At the RPBE//rev-vdW-DF2 level, Rh(CH₂CHCH₂)₂(CH₂CHCH)(a) → Rh(CH₂CHCH₂)₂(a) + CH₂CHCH(a) on the rhodium (211) surface (remark: the saddle is mainly another motion than the bond's breaking) shows an E_TS − E_IS, with the adsorbed reactant as initial state of 0.09 eV.

According to r2SCAN+rVV10//rev-vdW-DF2, the reaction MoOI* → MoI* + O* on Mo(110) (remark: the same calculation in rev-vdW-DF2 missed its lab check) has an E_TS − E_IS, with the adsorbed reactant as initial state of 0.40 eV.

According to optB88-vdW//rev-vdW-DF2, the reaction CH2C(C)CH2* → CH2CC* + CH2* on Ru(10-11) (remark: the same calculation in rev-vdW-DF2 missed its lab check) has an E_TS − E_IS, with the adsorbed reactant as initial state of 0.82 eV.

According to r2SCAN+rVV10//rev-vdW-DF2, CH₃N* dissociation to CH₃* + N* at the (111) surface of iridium (remark: the same calculation in rev-vdW-DF2 missed its lab check) has an E_TS − E_IS, with the adsorbed reactant as initial state of 1.79 eV.